DFT results

Task: estimate the RPBE result for Zn at the (11-21)[1-100] symmetric tilt boundary in hexagonal close-packed Ru (with 1.19 solute atoms per square nanometre) (remark: the same calculation in r2SCAN missed its lab check).
Answer: lowest segregation energy E_seg,min with respect to the most stable solute site in bulk Ru (negative if bound) -0.56 eV

Q: What does r2SCAN+rVV10 give for H diffusion along the coincidence interface of Ru(0001) with two sheets of graphene (graphene strained by -1% and -1% to fit a 13:16 surface-cell match at 13.9° rotation) (remark: the same calculation in r2SCAN missed its lab check; an idealized interface)?
A: The segregation energy from the energetically most favorable site in bulk ruthenium (negative if exothermic) is -0.49 eV.

Q: What does r²SCAN give for W diffusion along the coincident-site Ru(0001)/TiN(111) heterointerface (Ti-terminated TiN) (near-coincidence 16:13 cell, rotated through 13.9°, TiN layer under 0.3% and 0.3% in-plane strain) (remark: this method missed its lab check; an idealized interface)?
A: The segregation energy from the energetically most favorable site in bulk ruthenium (negative if exothermic) is -0.11 eV.

Task: estimate the RPBE result for P diffusion along the coincidence interface of Ru(0001) with O-terminated α-quartz SiO2(0001) (near-coincidence 13:4 cell, rotated through 13.9°, SiO2 layer under -0.9% and -0.9% in-plane strain) (remark: the same calculation in r2SCAN missed its lab check; an idealized interface).
Answer: segregation energy from the energetically most favorable site in bulk ruthenium (negative if exothermic) -1.86 eV